{"compound": "rhombohedral GeNi3RuSi3", "space_group": "R3", "method": "DFT (LDA)", "density of states within about 0.2 eV of the Fermi level [states/eV per atom]": 0.363}
{"compound": "orthorhombic BiSb3Zr2", "space_group": "Fmm2", "method": "DFT-r2SCAN", "density of states within about 0.2 eV of the Fermi level [states/eV per atom]": 0.197}
{"compound": "delta-AuSn", "space_group": "P63/mmc", "system": "+1% biaxial strain in the (0001) plane", "method": "MVS", "density of states within about 0.2 eV of the Fermi level [states/eV per atom]": 0.320, "mean Fermi velocity [10⁵ m/s]": 12.25}
{"compound": "cubic AlAu2Zr", "space_group": "Fm-3m", "method": "DFT-PBEsol", "density of states within about 0.2 eV of the Fermi level [states/eV per atom]": 0.349, "shear modulus (Hill average) [GPa]": 23.93, "Young's modulus (Hill average) [GPa]": 68.25, "elastic constant C11 [GPa]": 168.1, "elastic constant C12 [GPa]": 146.1, "elastic constant C44 [GPa]": 39.98}
{"compound": "monoclinic Pd5Pt", "space_group": "C2/m", "method": "DFT-PBEsol", "density of states within about 0.2 eV of the Fermi level [states/eV per atom]": 2.062}
{"compound": "trigonal GaIn3N3Sb", "space_group": "P3m1", "system": "+1% uniaxial strain along [0001]", "method": "DFT-HSE06", "density of states within about 0.2 eV of the Fermi level [states/eV per atom]": 0.139}
{"compound": "delafossite CoO2Pd", "system": "+2% uniaxial strain along [0001]", "method": "DFT-r2SCAN", "density of states within about 0.2 eV of the Fermi level [states/eV per atom]": 0.135, "energy relative to the unstrained cell [meV/atom]": 6.325, "uniaxial stress, positive in tension [GPa]": 9.847}
{"compound": "tetragonal GaNi2V", "space_group": "P4/mmm", "method": "DFT-HSE06", "density of states within about 0.2 eV of the Fermi level [states/eV per atom]": 0.553, "mean Fermi velocity [10⁵ m/s]": 5.299}
{"compound": "anti-NiAs-type niobium nitride", "system": "+2.25% shear strain between [0001] and [1-100]", "method": "BLYP", "density of states within about 0.2 eV of the Fermi level [states/eV per atom]": 0.221, "mean Fermi velocity [10⁵ m/s]": 4.099, "energy relative to the unstrained cell [meV/atom]": 2.963, "shear stress [GPa]": 3.794}
{"compound": "NbTiMoS6", "space_group": "P3m1", "method": "DFT (LDA)", "density of states within about 0.2 eV of the Fermi level [states/eV per atom]": 0.462}
{"compound": "InCuBi2O2S2", "space_group": "P-4m2", "method": "SG4", "density of states within about 0.2 eV of the Fermi level [states/eV per atom]": 0.310}
{"compound": "trigonal silver indium sulfide", "space_group": "P3m1", "method": "WC", "remark": "doubtful: the average over energy may be far from the value at the Fermi level itself, and can even change the other way", "density of states within about 0.2 eV of the Fermi level [states/eV per atom]": 0.183}
{"compound": "orthorhombic Al2As3In2Sb", "space_group": "Cmmm", "method": "DFT-HSE06", "density of states within about 0.2 eV of the Fermi level [states/eV per atom]": 0.360}
{"compound": "tetragonal InIr2U2", "space_group": "P4/mbm", "method": "rev-vdW-DF2+SOC", "density of states within about 0.2 eV of the Fermi level [states/eV per atom]": 2.076, "largest spin moment on one atom [μB]": 0.464, "largest orbital moment on one atom, in size [μB]": 0.825}
{"compound": "rhombohedral AgAl2Cu2Ni3", "space_group": "R3m", "method": "DFT-HSE06", "density of states within about 0.2 eV of the Fermi level [states/eV per atom]": 0.372}
{"compound": "cubic CuInPdTi", "space_group": "F-43m", "method": "MS-PBEl", "density of states within about 0.2 eV of the Fermi level [states/eV per atom]": 0.498, "mean Fermi velocity [10⁵ m/s]": 3.637}
{"compound": "rhombohedral Mn2NiPdSb2", "space_group": "R3m", "method": "DFT-PBEsol", "density of states within about 0.2 eV of the Fermi level [states/eV per atom]": 0.262, "spin polarisation near the Fermi level [%]": 81.60, "largest spin moment on one atom [μB]": 3.762}
{"compound": "monoclinic O6Sr2TiW", "space_group": "C2/m", "method": "r²SCAN+rVV10", "density of states within about 0.2 eV of the Fermi level [states/eV per atom]": 0.280}
{"compound": "inverse Heusler CoGeMn2", "system": "+3.6% uniaxial strain along [110]", "method": "DFT-PBEsol", "remark": "doubtful", "density of states within about 0.2 eV of the Fermi level [states/eV per atom]": 0.795, "mean Fermi velocity [10⁵ m/s]": 1.247, "spin polarisation near the Fermi level [%]": 95.72, "largest spin moment on one atom [μB]": 2.646, "energy relative to the unstrained cell [meV/atom]": 11.05, "uniaxial stress, positive in tension [GPa]": 9.233}
{"compound": "hexagonal AsFeHf", "space_group": "P-62m", "method": "WC", "remark": "not the ground state", "density of states within about 0.2 eV of the Fermi level [states/eV per atom]": 0.562, "spin polarisation near the Fermi level [%]": -23.35, "largest spin moment on one atom [μB]": 1.100}
{"compound": "B11 CuTi", "method": "DFT-r2SCAN", "density of states within about 0.2 eV of the Fermi level [states/eV per atom]": 0.583, "mean Fermi velocity [10⁵ m/s]": 3.896}
{"compound": "6R-TaSe2", "space_group": "R3m", "system": "at 3 GPa", "method": "DFT (LDA)", "density of states within about 0.2 eV of the Fermi level [states/eV per atom]": 0.530}
{"compound": "Ba2Mg4GaSn3", "space_group": "P-4m2", "system": "+1.5% uniaxial strain along [001]", "method": "optB88-vdW", "density of states within about 0.2 eV of the Fermi level [states/eV per atom]": 0.366}
{"compound": "TiSnSSe3", "space_group": "Cm", "method": "rev-vdW-DF2", "density of states within about 0.2 eV of the Fermi level [states/eV per atom]": 0.293}